Computed values

Formula	Case	Functional	Remark	Energy of the equally strained crystal that it was cut from relative to the bulk monoclinic (P21/c) phase without strain [meV per cation]
a free-standing (111) film of 5 cation layers cut from cubic P-43m ZrO2	at +1.5% biaxial strain, bare, held to its symmetry	LDA on r2SCAN+rVV10 geometries	not checked against measurements	95.3
t-HfO2 (112) slab in vacuum (P42/nmc, 8 cation layers)	indexed on a 3.6 × 3.6 × 5.2 Å cell, at +1.5% biaxial strain, bare	one-shot HSE06 on r2SCAN+rVV10 orbitals and geometries	not checked against measurements	167.2
isolated slab with 6 metal-atom layers built from bulk ferroelectric Pca21 Hf0.5Zr0.5O2 in the (100) orientation	polar axis c, Hf and Zr in alternate planes, at +3% biaxial strain, bare	one-shot HSE06 on r2SCAN+rVV10 orbitals and geometries	not checked against measurements	153.6